DFT results

interstitial hydrogen near the interfaces of a HfO2/SiO2 bilayer dielectric on Si(110), 2.7 Å into the amorphous SiO2 from interface 4, the lower (110) face of Si against SiO2, bonded to 1 O at charge +1, bonded to 1 H at charge -1
functional: TASK
remark: one site in one model; the defect moves or rebonds away from this site; its depth differs with its charge; the same calculation in HSE06 missed its lab check
effective electron correlation energy, U_eff, of the defect in charge state 0: 0.47 eV

substitutional N on the O site in amorphous Ga-Zn-O (Ga:Zn = 1:5), on O site, pre-defect bond distances to Ga/Zn/Zn = 1.80/1.89/1.98 Å
functional: r²SCAN
remark: a learned potential made the glass; not checked against measurements, and a related check on crystals missed; a single hole may be bound too weakly; one site in one model
correlation energy U: 1.38 eV

peroxide defect formed by hole self-trapping (charge state +2) in amorphous In-Ga-Zn-O (In:Ga:Zn = 4:1:1), on atoms within a few Å of an O site at the VBM, initially bonded to Zn (1.91 Å), Zn (1.91 Å) and In (2.12 Å)
functional: HISS
remark: a learned potential made the glass; not checked against measurements, and a related check on crystals missed; a single hole may be bound too weakly; one site in one model
correlation energy U: -0.79 eV

silicon dangling bond back-bonded to three nitrogen atoms near the interface of Si3N4 on polar Al0.25Ga0.75N faces, 1.0 Å inside the a-Si3N4 layer, measured from interface 2 with the N-face (000-1) of Al0.25Ga0.75N
functional: r²SCAN
remark: one site in one model; the same calculation in HSE06 missed its lab check
effective electron correlation energy, U_eff, of the defect in charge state 0: 0.39 eV

a C vacancy near the interface of SiO2 on the polar faces of 4H-SiC, 0.6 Å into the 4H-SiC from interface 2, the C face, (000-1), of 4H-SiC against SiO2, at a site bonded to 4 Si
functional: TASK
remark: one site in one model; the defect moves or rebonds away from this site; the same calculation in HSE06 missed its lab check
effective electron correlation energy, U_eff, of the defect in charge state +1: 0.49 eV
effective electron correlation energy, U_eff, of the defect in charge state 0: 1.13 eV

intact O2 molecule in the interstitial space of amorphous In–Ga–Zn oxide (In/Ga/Zn = 5/1/6), at a site beside a void where it rests at charge 0 as a triplet O2 molecule, with O bonded to Zn at 2.33 Å, and O bonded to In at 2.56 Å
functional: HISS
remark: a learned potential made the glass; not checked against measurements, and a related check on crystals missed; one site in one model; includes a lasting rearrangement of the glass
correlation energy U: 0.21 eV

N on O's site in amorphous Ga2O3, at an O site originally bonded to Ga at 1.83 Å, Ga at 1.90 Å, Ga at 1.93 Å
functional: HSE06 (relaxed in HSE06)
remark: a learned potential made the glass; not checked against measurements, and a related check on crystals missed; one site in one model
correlation energy U: 0.33 eV

N occupying the oxygen site in underdense a-InGaZnO4 (ρ = 5.53 g cm⁻³), where the removed O had bonds to Ga (1.86 Å), Zn (1.94 Å) and In (2.32 and 2.40 Å)
functional: r²SCAN
remark: a learned potential made the glass; not checked against measurements, and a related check on crystals missed; a single hole may be bound too weakly; one site in one model
correlation energy U: 0.21 eV